First-principles data

the aqueous equilibrium [Sn(C2H3O2)(OH)3(H2O)2] ⇌ [Sn(C2H3O2)(OH)4(H2O)]⁻ + H⁺ (ligand, in any protonation state: acetate) was studied in ωB97M-V/SMD//B3LYP-D4 with 12 explicit outer waters plus a DLPNO-CCSD(T) correction found without them (remark: the same calculation in ωB97M-V/SMD missed its lab check; the method's mean absolute error on like measurements is 1.9 log units), where its pK_a at 25 °C equals 5.0.

the aqueous equilibrium [Mg(C2H6O7P2)(H2O)4] ⇌ [Mg(C2H5O7P2)(H2O)4]⁻ + H⁺ (ligand, in any protonation state: 1-hydroxyethane-1,1-diphosphonate) was studied in ωB97M-V/SMD//B3LYP-D4 with no outer waters and a literature proton hydration energy (remark: this method missed its lab check; the method's mean absolute error on like measurements is 4.1 log units), where its pK_a at 25 °C equals 5.2 and its ΔG°_rxn(25 °C) equals 29.5 kJ mol⁻¹.

Within LC-ωPBE-D3(BJ)/SMD//B3LYP-D4 with no outer waters and a literature proton hydration energy, the acid dissociation [TiF(H2O)5]²⁺ ⇌ [TiF(OH)(H2O)4]⁺ + H⁺ in water (remark: the same calculation in ωB97M-V/SMD missed its lab check; the method's mean absolute error on like measurements is 4.1 log units) is found to have a pK_a at 25 °C of 3.5.

the aqueous-phase conversion of [Hg(CH3N5)(OH)(H2O)2]⁺ to [Hg(CH2N5)(OH)(H2O)] with release of H2O and H⁺ (ligand, in any protonation state: 5-aminotetrazolate) was studied in DLPNO-CCSD(T)/CBS//B3LYP-D4 plus ωB97M-V/SMD solvation with no outer waters and a literature proton hydration energy (remark: the same calculation in ωB97M-V/SMD missed its lab check; the method's mean absolute error on like measurements is 4.4 log units), where its pK_a at 25 °C equals -1.2.